r2SCAN meta-GGA predicts that near-interface Sn_In after H addition in a stack of amorphous Al₂O₃ on (001)-oriented bixbyite In₂O₃ (located in bixbyite-type In₂O₃ at a distance of 6.6 Å from interface 1) (remark: one site in one model; not checked against measurements) has a binding energy (positive if bound) relative to interstitial H 7.3 Å into the bixbyite In2O3 (Fermi level at the VBM of bixbyite In2O3) of -0.46 eV, a binding energy (positive if bound) relative to interstitial H 7.3 Å into the bixbyite In2O3 (Fermi level at mid-gap of bixbyite In2O3) of -0.46 eV and a binding energy (positive if bound) relative to interstitial H 7.3 Å into the bixbyite In2O3 (Fermi level at the CBM of bixbyite In2O3) of -0.46 eV.